| Formula | Symmetry | Case | Theory | Remark | Result |
|---|---|---|---|---|---|
| Mg3ZnTe4 | No. 215 | - | the study of doping limits (r²SCAN, against HSE06's band edges) | - | n-type doping limit (E_CBM − E_F) 0.198 eV |
| Ba2Y2O5 | No. 55 | - | r2SCAN meta-GGA | - | magnetic moment 0.00 Bohr magnetons per atom |
| Sr3Zr4Sn(AsO4)8 | No. 8 | - | r²SCANh | - | magnetic moment 0.00 Bohr magnetons per atom |
| (105)-oriented alpha-ThSi2 surface | - | - | GGA-PBEsol | - | work function φ 3.70 eV |
| Hg5Ga2Se8 | I-4m2 | (001) surface | r²SCAN+rVV10 | may be polar | surface energy 0.95 J/m2 |
| YP5 | No. 11 | - | HSE06 hybrid DFT | - | calculated E_g 0.70 eV |
| trirutile-type Bi2MgO6 | - | - | r²SCAN+U | - | volume per atom 12.7 A^3/atom |
| Cs2RuO4 | No. 62 | - | r2SCAN meta-GGA | - | magnetic moment 0.00 Bohr magnetons per atom |
| AgCu4Hg8Ga3S16 | I-4 | - | r2SCAN meta-GGA | - | mass per unit volume 6.28 g cm⁻³; energy relative to competing phases 43 meV per atom; atomization energy per atom 2.81 eV atom⁻¹; electronic DOS g(E_F) 0.30 per eV per atom |
| Ca5VO6 | No. 12 | - | r²SCAN+U (on a learned potential's structures, which DFT didn't relax again where its forces were small, with any size correction from that potential's own relaxations) | - | diffusion barrier of interstitial copper along the most favourable path 0.683 eV |
| Zn2AlO2N | Cmc21 | - | HSE06 hybrid DFT | - | calculated smallest direct gap 3.09 eV |
| Ca2Hf7O16 | R-3 | - | HSE06 hybrid DFT | - | magnetic moment 0.00 Bohr magnetons per atom |
| Dy2Ir2Sn | No. 127 | - | r2SCAN meta-GGA | 4f moments left out | magnetic moment 0.00 Bohr magnetons per atom |
| As2Te2S | R-3m | - | HSE06+D3 | - | ΔH_f -0.04 eV atom⁻¹ |
| Th4GeSb3 | No. 13 | - | r2SCAN meta-GGA | - | volume per atom 31.4 A^3/atom |
| Ag2InGaS4 | I-4 | - | r²SCAN+rVV10 | - | mass per unit volume 4.83 g cm⁻³; energy relative to competing phases 0 meV per atom; atomization energy per atom 3.63 eV atom⁻¹ |